Calculated properties

Within GGA-PBEsol, lanthanum yttrium lutetium oxide (La₂YLuO₆) [P3m1] is found to have a bulk modulus of 134 GPa. The (101̄0) facet of sodium strontium arsenide (NaSrAs) [P6̄2m] (20.2 Å thick) was studied in GLLB-SC, where its calculated smallest direct gap equals 2.203 eV. ordered Hf₀.₅Zr₀.₅O₂ [P4̄m2] was studied in LDA (remark: doubtful), where its hole mass (harmonic mean over directions) equals 1.710 m_e. Within HSE06@PBE, a 2D sheet of ordered AlSe₀.₅S₀.₅ (remark: doubtful) is found to have an electron affinity of 3.75 eV. Within MACE-MPA-0 (machine-learned potential), antimony on the titanium site in a sheet of titanium disulphide (on 1 of 12 sublattice sites) is found to have a substitution energy of 3.75 eV. Within GGA-PBEsol, the neutral oxygen interstitial in β-cobalt monoaluminide (32-atom supercell, Al-rich conditions) (remark: doubtful) is found to have a defect formation energy of -0.02 eV. Within PET-OMat-S (machine-learned potential), cobalt nickel silicide (Co₃NiSi₈) [Pm3̄m] is found to have a shear modulus (Hill average) of 59.77 GPa, a Young's modulus (Hill average) of 159.5 GPa and an energy of mixing from NiSi2 and CoSi2 in the Fm-3m structure of -24.18 meV/atom. the Ti-Ni-Al compound TiNi₃Al₂ [P3̄m1] was studied in PET-OMat-S (machine-learned potential), where its energy of formation equals -0.60 eV/atom.